First-principles data

| Formula | Symmetry | Case | Functional | Remark | Formation energy [eV] |
|---|---|---|---|---|---|
| Ge1 S1 Se1 Sn1 | R3m, no. 160 | neutral V_Ge defect, pure-element reservoirs, 28-atom supercell | PET-MAD-S 1.6 (machine-learned potential) | doubtful: it relaxed to a cell whose proportions differ from the given one's by over 8% | 0.28 |